Computed values

When tantalum digermanide (No. 70) is calculated with r2SCAN meta-GGA, the dimensionless electron–phonon coupling λel-ph is 0.501 and the electronic mean free path ℓ at 300 K is 5.715 nm. When Mo1 Si1 (No. 198) is calculated with DFT (PBEsol), the dimensionless electron–phonon coupling λel-ph is 0.908 and the electronic mean free path ℓ at 300 K is 1.680 nm. We ran DFT (PBEsol) on Al9 Nb1 W1 Zr1 (No. 42) (remark: doubtful) and found that its dimensionless electron–phonon coupling λel-ph is 0.108 and its electronic mean free path ℓ at 300 K is 18.65 nm. When Pt2 S1 Se1 Te2 (No. 6) is calculated with r2SCAN meta-GGA (remark: doubtful), the dimensionless electron–phonon coupling λel-ph is 0.230 and the electronic mean free path ℓ at 300 K is 9.688 nm. We ran r2SCAN meta-GGA on Ag2 Al1 (No. 63) and found that its dimensionless electron–phonon coupling λel-ph is 0.328 and its electronic mean free path ℓ at 300 K is 16.07 nm. We ran DFT (PBEsol) on Mo1 Si3 W2 Zr3 (No. 38) (remark: doubtful) and found that its dimensionless electron–phonon coupling λel-ph is 0.882 and its electronic mean free path ℓ at 300 K is 1.417 nm. When C2 Mo1 W1 (No. 38) is calculated with DFT (PBEsol), the dimensionless electron–phonon coupling λel-ph is 0.163 and the electronic mean free path ℓ at 300 K is 23.29 nm. When Ti2TaAl3 (Pmmm) is calculated with r2SCAN meta-GGA, the dimensionless electron–phonon coupling λel-ph is 0.410 and the electronic mean free path ℓ at 300 K is 7.263 nm. We ran DFT (PBEsol) on Al5 Cu3 (No. 38) and found that its dimensionless electron–phonon coupling λel-ph is 0.384 and its electronic mean free path ℓ at 300 K is 11.78 nm. We ran DFT (PBEsol) on Ta1 W2 (No. 227) and found that its dimensionless electron–phonon coupling λel-ph is 1.009 and its electronic mean free path ℓ at 300 K is 2.143 nm. When iridium (+1.6% [110] uniaxial strain) is calculated with DFT (PBEsol), the dimensionless electron–phonon coupling λel-ph is 0.408 and the electronic mean free path ℓ at 300 K is 8.791 nm. When unstrained Ir (Fm-3m) is measured, the electron–phonon coupling constant is 0.34 (by McMillan's formula). When Al1 Ca2 Si1 (No. 63) is calculated with r2SCAN meta-GGA, the dimensionless electron–phonon coupling λel-ph is 0.592 and the electronic mean free path ℓ at 300 K is 4.155 nm. When Al1 Nb2 (No. 69) is calculated with DFT (PBEsol), the dimensionless electron–phonon coupling λel-ph is 0.633 and the electronic mean free path ℓ at 300 K is 4.605 nm. When titanium monoselenide (No. 62) is calculated with r2SCAN meta-GGA (remark: doubtful), the dimensionless electron–phonon coupling λel-ph is 0.244 and the electronic mean free path ℓ at 300 K is 4.767 nm. We ran r2SCAN meta-GGA on VMoN (Imma) (on the lattice of TiMoN) and found that its dimensionless electron–phonon coupling λel-ph is 0.549 and its electronic mean free path ℓ at 300 K is 3.064 nm. When Al1 As1 Ga1 N1 (No. 17) (biaxially strained by -1% in the (010) plane) is calculated with DFT (PBEsol), the dimensionless electron–phonon coupling λel-ph is 0.360 and the electronic mean free path ℓ at 300 K is 7.841 nm.